{"formula": "Rb4Ge9", "sg": "I4mm", "xc": "r²SCAN, harmonic", "lowest zone-center optical phonon frequency from r2SCAN (imaginary modes shown as negative) [cm^-1]": -17, "highest Γ-point phonon frequency without LO-TO splitting (r2SCAN) [cm^-1]": 244, "minimum r2SCAN phonon frequency at cell-doubling zone-boundary points (negative if imaginary) [cm^-1]": -26, "wavenumber of the largest imaginary mode at the r²SCAN level (written as negative, 0 if absent) [cm^-1]": -26, "max. phonon freq. (r2SCAN) [cm^-1]": 245}
{"formula": "tetragonal K₃CsGe₉", "sg": "No. 107", "xc": "r²SCAN, harmonic", "lowest zone-center optical phonon frequency from r2SCAN (imaginary modes shown as negative) [cm^-1]": 22, "highest Γ-point phonon frequency without LO-TO splitting (r2SCAN) [cm^-1]": 241, "minimum r2SCAN phonon frequency at cell-doubling zone-boundary points (negative if imaginary) [cm^-1]": -31, "wavenumber of the largest imaginary mode at the r²SCAN level (written as negative, 0 if absent) [cm^-1]": -31, "max. phonon freq. (r2SCAN) [cm^-1]": 243}